r2SCAN with HSE06 band edges run on ZrSi/AlP(110) interface (remark: this method failed a lab check: a barrier's change between two contacts on one III–V crystal; this method failed a lab check: a barrier's change between two nitrides or other such compounds on Si or Ge) finished: electron injection barrier = 0.862 eV, hole injection barrier = 1.40 eV
r2SCAN+rVV10 with HSE06 band edges run on hexagonal SrPd5(0001)/cubic ZnS(110) Schottky contact (remark: this method failed a lab check: a barrier's change between two metals on one substrate) finished: electron injection barrier = 1.40 eV, hole injection barrier = 2.00 eV
r2SCAN+rVV10 with HSE06 band edges run on monolayer SnS2 on a Ru(10-11) electrode (remark: the sheet didn't stay whole; this method failed a lab check: a barrier's change between two contacts, against spectra) finished: electron injection barrier = 0.897 eV, hole injection barrier = 1.57 eV
r2SCAN+rVV10 with HSE06 band edges run on orthorhombic TiSi(210)/hexagonal ZnO(10-10) Schottky contact (remark: this method failed a lab check: a barrier's change between two metals on one substrate) finished: electron injection barrier = 0.0196 eV, hole injection barrier = 2.50 eV
r2SCAN+rVV10 run on orthorhombic ScSi(001)/cubic CaF2(111) junction, coincidence cell 3 (remark: this method failed a lab check: work of separation) finished: interfacial work of separation = 0.718 J m-2
r2SCAN+rVV10 run on ZrSe2/MoSeTe heterobilayer (remark: unreliable, as it has next to no gap) finished: E_bind = 15.9 meV/Å^2, interlayer distance = 3.65 Å, interface dipole (ID) = 0.270 eV
r2SCAN+rVV10 run on cubic CsH(110)/monoclinic Ga2O3(100) junction finished: interfacial work of separation = 0.755 J m-2, shortest interatomic distance across the interface = 1.64 Å, dipole-induced potential shift at the interface = -2.04 eV
r2SCAN+rVV10 with HSE06 band edges run on monolayer antimonene on Pb(111) (remark: this method failed a lab check: a barrier's change between two contacts, against spectra) finished: electron injection barrier = 0.660 eV, hole injection barrier = 0.809 eV
r2SCAN with HSE06 band edges run on C49-TiSi2/Ge(100) interface finished: electron injection barrier = 0.421 eV, hole injection barrier = 0.232 eV
r2SCAN+rVV10 run on rutile RuO2(100)/cubic GaP(110) junction (remark: this method failed a lab check: work of separation) finished: interfacial work of separation = 1.57 J m-2
r2SCAN+rVV10 run on rutile IrO2(110)/tetragonal K2HgO2(001) junction finished: shortest interatomic distance across the interface = 2.63 Å, dipole-induced potential shift at the interface = 2.90 eV
r2SCAN+rVV10 run on orthorhombic NiSi(111)/monoclinic Ga4GeO8(001) junction finished: shortest interatomic distance across the interface = 1.66 Å, dipole-induced potential shift at the interface = -0.973 eV
r2SCAN+rVV10 with HSE06 band edges run on trigonal Nd2O2S(0001) with an orthorhombic CsO(011) overlayer, coincidence cell 2 (remark: 4f levels left out) finished: band offset VBM(CsO) − VBM(Nd2O2S) = 2.68 eV, band offset CBM(CsO) − CBM(Nd2O2S) = 2.01 eV
r2SCAN+rVV10 run on monoclinic ZrSe3(001)/rhombohedral LiTaO3(11-20) junction finished: interfacial work of separation = 0.321 J m-2, shortest interatomic distance across the interface = 2.91 Å, dipole-induced potential shift at the interface = -0.881 eV
r2SCAN+rVV10 run on monoclinic Ni3Sn4(20-1)/hexagonal Sc2O2S(0001) junction (remark: this method failed a lab check: work of separation) finished: interfacial work of separation = 0.523 J m-2
r2SCAN+rVV10 run on CsCl-type ThTe(110)/cubic TaN(100) junction finished: interfacial work of separation = 1.84 J m-2, shortest interatomic distance across the interface = 2.43 Å, CPD = -0.467 eV